Calculated properties

formula, symmetry, case, theory, remark, result
trinickel boride (Ni₃B), #62, "r2SCAN-relaxed structure, c < a < b", r²SCAN, -, "specific Sharvin conductance, (111) plane 0.711 ×10¹⁵ S/m²"
Pd2Sn, Pnma, "r2SCAN structure, axes b < a < c", r²SCAN, -, "specific Sharvin conductance, (111) plane 0.563 ×10¹⁵ S/m²"
Sn₂Al₂Sr₃, #71, "structure optimized with r2SCAN, axes chosen so that c > b > a", r2SCAN+SOC, -, "specific Sharvin conductance, (001) plane 0.0542 ×10¹⁵ S/m²; specific Sharvin conductance, (100) plane 0.213 ×10¹⁵ S/m²; specific Sharvin conductance, (010) plane 0.178 ×10¹⁵ S/m²; specific Sharvin conductance, (110) plane 0.205 ×10¹⁵ S/m²; specific Sharvin conductance, (101) plane 0.208 ×10¹⁵ S/m²; specific Sharvin conductance, (011) plane 0.174 ×10¹⁵ S/m²"
Ni₆MgSi₆, #191, r2SCAN-optimized geometry, GGA-PBEsol, -, "specific Sharvin conductance, (0001) plane 0.724 ×10¹⁵ S/m²; specific Sharvin conductance, (101̄0) plane 0.379 ×10¹⁵ S/m²; specific Sharvin conductance, (112̄0) plane 0.383 ×10¹⁵ S/m²; specific Sharvin conductance, (101̄1) plane 0.506 ×10¹⁵ S/m²"
TiAl₂, #65, with lattice parameters ordered a < b, RPBE, not checked against measurements, "specific Sharvin conductance, (001) plane 0.322 ×10¹⁵ S/m²; specific Sharvin conductance, (100) plane 0.461 ×10¹⁵ S/m²; specific Sharvin conductance, (010) plane 0.384 ×10¹⁵ S/m²; specific Sharvin conductance, (110) plane 0.448 ×10¹⁵ S/m²; specific Sharvin conductance, (101) plane 0.415 ×10¹⁵ S/m²; specific Sharvin conductance, (011) plane 0.327 ×10¹⁵ S/m²"
rock salt hafnium(IV) carbide, #225, r2SCAN-optimized geometry, HSE, -, "specific Sharvin conductance, (001) plane 0.239 ×10¹⁵ S/m²; specific Sharvin conductance, (110) plane 0.254 ×10¹⁵ S/m²; specific Sharvin conductance, (111) plane 0.267 ×10¹⁵ S/m²"
Cu2Al3, P-3m1, r2SCAN structure, r²SCAN, -, "specific Sharvin conductance, (0001) plane 0.542 ×10¹⁵ S/m²; specific Sharvin conductance, (101̄0) plane 0.564 ×10¹⁵ S/m²; specific Sharvin conductance, (112̄0) plane 0.557 ×10¹⁵ S/m²; specific Sharvin conductance, (101̄1) plane 0.558 ×10¹⁵ S/m²"
CrB-type calcium monosilicide, -, "r2SCAN-relaxed structure, c < a < b", LAK, -, "specific Sharvin conductance, (001) plane 0.260 ×10¹⁵ S/m²; specific Sharvin conductance, (100) plane 0.207 ×10¹⁵ S/m²; specific Sharvin conductance, (010) plane 0.140 ×10¹⁵ S/m²; specific Sharvin conductance, (110) plane 0.204 ×10¹⁵ S/m²; specific Sharvin conductance, (101) plane 0.244 ×10¹⁵ S/m²; specific Sharvin conductance, (011) plane 0.249 ×10¹⁵ S/m²"